First-principles data

With PBEsol, we obtain for v_Se⁰ (site 3 of 3) in orthorhombic Ag2FeGeSe4 (Pmn21) (vs. pure elements, 32 atoms/cell) a defect formation energy of 2.2 eV.
Calculations on the (001) surface of Pt5Cu6Zn (Immm) (5.7 Å film) with r2SCAN+D3(BJ)+SOC yield an average DOS within approximately ±0.2 eV of the Fermi level of 0.548 states/eV per atom.
With DD-r2SCANH, we obtain for a neutral Rb vacancy (10-fold site) in Rb5CoTeO2 (P4/mmm) (36-atom cell) (remark: doubtful: the cell's symmetry or starting geometry may have kept it from a lower structure) a computed largest energy gap near the Fermi level of 0.972 eV and a maximum local spin moment of 2.252 μ_B.
With HSE06, we obtain for BaSr2PbO5 (P-42m) a V/N of 19 Å³ per atom.
With PBEsol, we obtain for Li_i⁰ in monoclinic Cd5ZnS5Se (Cm) (vs. pure elements, 36 atoms/cell) (remark: doubtful) a defect formation energy of 0.1 eV.
With PBEsol, we obtain for Co3PdNi (R3m) an average DOS within approximately ±0.4 eV of the Fermi level of 1.141 states/eV per atom, a spin polarisation near the Fermi level of -64.42 %, an arithmetic mean of the Voigt and Reuss shear moduli of 104.5 GPa, a modulus of elasticity (Hill average) of 271.6 GPa, an elastic tensor component C11 of 396.0 GPa and an elastic tensor component C12 of 151.4 GPa.
With PBEsol, we obtain for monoclinic La6PSb5 (C2/m) a Debye temperature derived from elastic moduli of 236.4 K.
With r2SCAN, we obtain for the (001) surface of rock-salt GaTe (Fm-3m) (8.7 Å film) an average DOS within approximately ±0.2 eV of the Fermi level of 0.372 states/eV per atom.
With PBEsol, we obtain for a (001) slab of cubic NiSeS (P213) (film thickness 5.7 Å) an E_vac − E_VBM of 5.1 eV.
Calculations on S substituting for As (site 4 of 4) in In3GaAs4 (Pm) (1 in 16) with HSE06 (remark: doubtful: it includes the strain energy of another functional's geometry) yield a ΔE_sub of 0.4 eV.
With HSE06, we obtain for a (100) slab of orthorhombic IrF4 (Fdd2) (film thickness 9.4 Å) a maximum local spin moment of 1.544 μ_B.
Calculations on v_Cs⁰ in cubic CsCdCl3 (40-atom supercell) with optB88-vdW (remark: doubtful: the moment doesn't fit the electron count, so bands are partly filled on this k-mesh) yield a total spin moment m_s of the cell of 0.803 μ_B and a maximum local spin moment of 0.032 μ_B.